Calculated properties

Hg5Se4Te [R3m], -1.2% uniaxial strain along [0001]; SevenNet-0 (machine-learned potential) (remark: without LO-TO splitting); highest zone-center phonon frequency: 159 cm⁻¹